Simulation summary

compound	space group	system	theory	remark	γ_surf [J m⁻²]
Pt3P2(1 1 2)	Ibam	-	r2SCAN meta-GGA	perhaps lowered by a distortion	1.1
SrLa4Y5	P-6m2	(0001) surface, another cut	GGA-PBE	-	0.6
MgCu2-type Rh2Ba(1 1 1)	-	-	GGA-PBE	-	0.7
InPt4La(1 0 0)	F-43m	-	r²SCAN+rVV10	-	1.8
HgY2S4(0 0 1)	P-1	alternative termination	r²SCAN+rVV10	-	1.6
BeK2O2(0 1 0)	P21/c	-	r²SCAN+rVV10	-	0.4
InY3N(1 0 0)	Pm-3m	-	GGA-PBE	-	1.1
ScAu2Ga	Fm-3m	(110) surface	r²SCAN+rVV10	-	1.3
Al4PtCaSi2(0001)	P-3m1	-	r2SCAN meta-GGA	-	1.1
Co2YB2(0 0 1)	I4/mmm	different cut, spin-unpolarized	GGA-PBE	-	2.0
RhYSb(1 1 1)	F-43m	-	r2SCAN meta-GGA	-	1.2
Na2CO3	C2/m	(001) surface	r²SCAN+rVV10	-	0.5
Pd3AuH2	Cmmm	(021) surface	r²SCAN+rVV10	-	1.1
Al2KRbGe2(0 0 1)	P4mm	-	r2SCAN meta-GGA	-	0.1
CsCl-type BeRh(2 1 0)	-	-	r2SCAN meta-GGA	-	2.5
CsAu5Sn4	P-3m1	(10-12) surface	GGA-PBE	-	0.2
PtSrBaSb(1 1 1)	F-43m	-	r²SCAN+rVV10	-	0.2
In3La(2 1 1)	Pm-3m	-	r2SCAN meta-GGA	-	0.7
ThCr2Si2-type Pd2BaAs2(1 0 1)	-	-	r2SCAN meta-GGA	-	0.6
TlPdBa(1 0 -1)	C2/m	-	r2SCAN meta-GGA	-	0.4
PtBa3N(1 0 0)	P21/c	-	r²SCAN+rVV10	-	0.4
ordered Hf0.5Zr0.5(0 1 0)	Pmma	-	r²SCAN+rVV10	-	2.1
KSiN2H(0 1 0)	Pca21	-	r²SCAN+rVV10	-	0.3
ThSr3N3(1 0 0)	Pm-3m	-	r2SCAN meta-GGA	-	0.5